Computed values

methylated a-SiO2 slab modeling SiOCH, bearing 2.8 Si-CH3 groups and 1.4 OH groups per nm², reaction [C4H10O3Si]H* + RuO4 → [C4H10O3Si]ORuO2(OH)* at a full inhibitor layer of butyltrihydroxysilane (bound by Si(nBu)(OH)3 → SiC4H11O3* + H*; 2.8 per nm²), supercell area 1.45 nm², p_gas = 10 Pa | transition-state theory on optB88-vdW//r2SCAN+rVV10 (remark: not checked against measurements; an unconfirmed saddle; one patch of a glass that a learned potential made; the product can fall back, so it assumes a further step that takes 1 s; the slab may have a lower form; with estimated vibrations) | log10 of the net rate per site in s⁻¹ at 150 °C, for this reaction in the absence of competing ones -4.0 | log10 of the net rate per site in s⁻¹ at 250 °C, for this reaction in the absence of competing ones -5.4 | log10 of the net rate per site in s⁻¹ at 350 °C, for this reaction in the absence of competing ones -6.6